orthorhombic Co5ZrP2 (space group Immm, No. 71) | DFT-r2SCAN (remark: metallic, and in good metals electrons carry most of the heat) | B/G: 1.78 | v_l: 6.93 km/s | v_t: 3.93 km/s | Debye-averaged speed of sound: 4.37 km/s | T_Debye: 572 K | minimal lattice thermal conductivity (k_min): 1.6 W/m-K
tetragonal Al4Zn9Ba (space group I4/mcm, No. 140) | DFT-r2SCAN | computed bandgap energy: 0.00 eV
gamma-Hf(H2PO4)(PO4)·2H2O | r2SCAN+rVV10 shifted to the HSE06 gap | refractive index in the long-wavelength limit: 1.56 | optical dielectric constant: 2.43 | 589 nm refractive index: 1.57 | birefringence in the long-wavelength limit: 0.022 | optical birefringence at 589 nm: 0.023 | Abbe number V_d: 67
tetragonal InIrMg2 (space group I-4m2, No. 119) | DFT-r2SCAN | L*: 75 | a*: -2 | CIELAB b*: -3 | CIELAB chroma C*: 4
triclinic Sn2AlAg8 (space group P-1, No. 2) | DFT-r2SCAN | 4d-projected electron count per Ag site in the occupied bands: 9.8 | occupied Ag 4d band center relative to the Fermi level: -5.21 eV | 3p-projected electron count per Al site in the occupied bands: 2.5 | occupied Al 3p band center relative to the Fermi level: -3.62 eV | 5s-projected electron count per Sn site in the occupied bands: 1.6 | occupied Sn 5s band center relative to the Fermi level: -7.55 eV
Ba2GdMoO6 (space group C2/m) | r2SCAN+U | largest local spin moment inside an integration sphere: 6.83 Bohr magnetons
monoclinic Mg(ClO3)2·6H2O (space group P21/c, No. 14) | r2SCAN+rVV10 | Mg-site V_zz: -0.44 ×10²¹ V/m² | EFG asymmetry (Mg): 0.69 | Mg quadrupolar coupling constant C_Q (absolute value): 2.13 MHz | highest NQR transition frequency for Mg: 0.593 MHz | Cl-site V_zz: -28.9 ×10²¹ V/m² | EFG asymmetry (Cl): 0.02
Ba3Ho4O9 (space group R32) | DFT-r2SCAN | 5p-projected electron count per Ba site in the occupied bands: 5.9 | band center ε_5p − E_VBM of occupied Ba states: -10.96 eV | 5d-projected electron count per Ho site in the occupied bands: 1.3 | band center ε_5d − E_VBM of occupied Ho states: -1.90 eV | 2p-projected electron count per O site in the occupied bands: 5.1 | band center ε_2p − E_VBM of occupied O states: -1.25 eV
orthorhombic Al3AgSc2 (space group Fmmm, No. 69) | DFT-r2SCAN | stiffness coefficient c11: 126 GPa | stiffness coefficient c12: 55.6 GPa | stiffness coefficient c13: 49.3 GPa | stiffness coefficient c22: 184 GPa | stiffness coefficient c23: 56.5 GPa | stiffness coefficient c33: 196 GPa
monoclinic AlCoRbCl6 (space group C2, No. 5) | r2SCAN+U+rVV10 | E_f: -1.65 eV per atom
orthorhombic AlSiAs3 (space group Pnma, No. 62) | DFT-HSE06 | computed bandgap energy: 0.45 eV
BaNiF5 (space group P212121) | r2SCAN+U | dE_g/dP: -7.2 meV/GPa | computed hydrostatic deformation potential of the gap (dE_g/dlnV): 0.38 eV | computed rate of change of the minimum vertical gap with the natural logarithm of volume: 0.21 eV | volume dependence of the magnetic moment, ∂ln m/∂ln V: 0.17 | bulk modulus B: 53.2 GPa
orthorhombic GaIrGe2 (space group Cmcm, No. 63) | DFT-r2SCAN | Bader volume averaged over Ir sites: 20.6 Å3 | Bader volume averaged over Ga sites: 14.1 Å3 | Bader volume averaged over Ge sites: 15.7 Å3
orthorhombic NbBi2CaO8 (space group Cmmm, No. 65) | DFT-r2SCAN | L*: 51 | a*: -3 | CIELAB b*: -6 | CIELAB chroma C*: 6
monoclinic NbHf2ScC4 (space group P2/m, No. 10) | DFT-r2SCAN | imaginary dielectric function ε_2 (interband only) at 0.5 eV: 34 | imaginary dielectric function ε_2 (interband only) at 0.75 eV: 29 | imaginary dielectric function ε_2 (interband only) at 1 eV: 23 | imaginary dielectric function ε_2 (interband only) at 1.25 eV: 21 | imaginary dielectric function ε_2 (interband only) at 1.5 eV: 19 | imaginary dielectric function ε_2 (interband only) at 2 eV: 16
Sr8NiIn2 (space group C2/m) | DFT-r2SCAN | 3d-projected electron count per Ni site in the occupied bands: 9.3 | occupied Ni 3d band center relative to the Fermi level: -1.30 eV | 5s-projected electron count per In site in the occupied bands: 1.7 | occupied In 5s band center relative to the Fermi level: -5.14 eV | 5p-projected electron count per In site in the occupied bands: 3.4 | occupied In 5p band center relative to the Fermi level: -0.96 eV